DFT results

indium gallium aluminum arsenide (In2Ga2AlAs5) [R3m, #160], R3m atomic arrangement with 14% mixed pairs by DFT-PBEsol -> density 5.142 g/cm³, mean distance to the nearest neighbour 2.497 Å, lattice constant a 4.126 Å, lattice constant c 101.3 Å
La2CuGa [P4/mmm] by DFT-PBE -> density 6.628 g/cm³, mean distance to the nearest neighbour 3.210 Å, lattice constant a 3.681 Å, lattice constant c 7.603 Å, mean distance from the Ga site to its 14 nearest neighbours 3.452 Å
thallium gallium fluoride (TlGaF4) [I-4m2, #119] by DFT (LDA) -> density 6.146 g/cm³, mean distance to the nearest neighbour 1.942 Å, lattice constant a 7.401 Å, lattice constant c 3.453 Å, mean distance from the Tl site to its 8 nearest neighbours 2.768 Å
LaSc3N4 [Cmmm] by DFT-PBE -> density 5.140 g/cm³, mean distance to the nearest neighbour 2.320 Å, lattice constant a 6.733 Å, lattice constant b 9.485 Å, lattice constant c 3.337 Å, mean distance from the La site to its 6 nearest neighbours 2.474 Å
niobium vanadium nitride (NbVN2) [P-6m2, #187] by DFT-PBEsol -> density 7.464 g/cm³, mean distance to the nearest neighbour 2.110 Å
hafnium niobium nitride (HfNb5N6) [P-31m, #162] by DFT-PBE -> density 9.038 g/cm³, mean distance to the nearest neighbour 2.247 Å, lattice constant a 5.133 Å, lattice constant c 5.853 Å, mean distance from the Nb site to its 6 nearest neighbours 2.249 Å
TaPF [Cmmm] by DFT-PBEsol -> density 8.015 g/cm³, mean distance to the nearest neighbour 2.268 Å, lattice constant a 7.709 Å, lattice constant b 9.129 Å, lattice constant c 2.719 Å, mean distance from the Ta site to its first shell of neighbours 2.168 Å
Al2AsGa4N5 [P3m1, #156] by DFT-PBE -> density 4.825 g/cm³, mean distance to the nearest neighbour 1.981 Å, lattice constant a 3.147 Å, lattice constant c 19.17 Å, mean distance from the As site to its 4 nearest neighbours 2.992 Å
Cu3Ga3Sn2 [P4mm] by DFT-r2SCAN -> density 7.614 g/cm³, mean distance to the nearest neighbour 2.701 Å, lattice constant a 3.067 Å, lattice constant c 14.77 Å, mean distance from the Ga site to its first shell of neighbours 2.848 Å
lanthanum yttrium scandium oxide (LaYSc2O6) [P4/mmm, #123] by DFT-PBE -> density 5.204 g/cm³, mean distance to the nearest neighbour 2.186 Å, lattice constant a 5.717 Å, lattice constant c 4.040 Å, mean distance from the Sc site to its 6 nearest neighbours 2.021 Å
Cd2STe [P63mc, #186] by DFT-PBEsol -> density 5.448 g/cm³, mean distance to the nearest neighbour 2.600 Å, lattice constant a 4.354 Å, lattice constant c 14.28 Å, mean distance from the Cd site to its 4 nearest neighbours 2.676 Å
cubic O2Ti [Fm-3m, #225] by DFT-PBEsol -> density 4.865 g/cm³, mean distance to the nearest neighbour 2.069 Å, lattice constant a 4.777 Å, mean distance from the Ti site to its 8 nearest neighbours 2.069 Å; vs observed: O2Ti (rutile, P42/mnm): density 4260 kg/m³ (298 K)
rutile-type CoF2 by DFT-PBEsol -> density 4.759 g/cm³, mean distance to the nearest neighbour 1.977 Å, lattice constant a 4.609 Å, lattice constant c 3.184 Å, mean distance from the Co site to its 6 nearest neighbours 2.022 Å; vs observed: density 4.46 g/cm³ (tetragonal), a = 4.7, c = 3.19 Å (rutile)
platinum cobalt selenide (PtCoSe2) [R-3m, #166] by DFT-PBE -> density 9.318 g/cm³, mean distance to the nearest neighbour 2.361 Å, lattice constant a 3.386 Å, lattice constant c 22.19 Å, mean distance from the Se site to its 4 nearest neighbours 2.361 Å
sodium yttrium fluoride (NaYF4) [R-3m, #166] by DFT-PBEsol -> density 3.763 g/cm³, mean distance to the nearest neighbour 2.249 Å, lattice constant a 3.895 Å, lattice constant c 18.93 Å, mean distance from the Y site to its 8 nearest neighbours 2.265 Å; vs observed: NaYF4 (β, fluorite structure, Fm-3m): density 3.87 g/cm³ (298 K)
ScInN2 [P4/mmm] by DFT-PBE -> density 6.317 g/cm³, mean distance to the nearest neighbour 2.302 Å, lattice constant a 3.255 Å, lattice constant c 4.659 Å, mean distance from the In site to its 6 nearest neighbours 2.311 Å
indium copper oxide (InCuO) [Pma2, #28], at 6 GPa by DFT-PBE -> density 6.974 g/cm³, mean distance to the nearest neighbour 2.028 Å, shortest distance from O to its first shell of neighbours 1.831 Å, longest distance from O to its first shell of neighbours 1.856 Å, change in volume -14.91 %
CuW [P4/mmm] by DFT-PBEsol -> density 15.14 g/cm³, mean distance to the nearest neighbour 2.620 Å, lattice constant a 2.620 Å, lattice constant c 3.953 Å, mean distance from the Cu site to its 8 nearest neighbours 2.664 Å
niobium germanide (NbGe) [Fm-3m, #225] by DFT (LDA) -> density 8.020 g/cm³, mean distance to the nearest neighbour 2.578 Å, lattice constant a 5.156 Å, mean distance from the Nb site to its 6 nearest neighbours 2.578 Å
Co2RhAl [Immm] by DFT-PBEsol -> density 8.608 g/cm³, mean distance to the nearest neighbour 2.468 Å, lattice constant a 2.831 Å, lattice constant b 4.045 Å, lattice constant c 8.346 Å, mean distance from the Rh site to its 12 nearest neighbours 2.630 Å
strontium hafnium oxide (SrHfO3) [R3m, #160] by DFT-PBE -> density 7.356 g/cm³, mean distance to the nearest neighbour 2.218 Å, lattice constant a 5.852 Å, lattice constant c 7.173 Å, mean distance from the Hf site to its 6 nearest neighbours 2.070 Å; vs observed: SrHfO3 (orthorhombic perovskite, Pnma): density 7.6 g/cm³
Cl3CsGe [R3m, #160] by DFT-PBEsol -> density 3.511 g/cm³, mean distance to the nearest neighbour 2.688 Å, lattice constant a 7.453 Å, mean distance from the Cl site to its 2 nearest neighbours 2.644 Å; vs observed: Cl3CsGe (hexagonal): density 3.15 g/cm³ (298 K)
barium strontium zirconium oxide (BaSrZr2O6) [Amm2, #38] by DFT-PBEsol -> density 5.870 g/cm³, mean distance to the nearest neighbour 2.199 Å
AsBN2 [R3m, #160] by rev-vdW-DF2 -> density 3.849 g/cm³, mean distance to the nearest neighbour 1.713 Å, lattice constant a 2.696 Å, lattice constant c 23.39 Å, mean distance from the As site to its 3 nearest neighbours 1.869 Å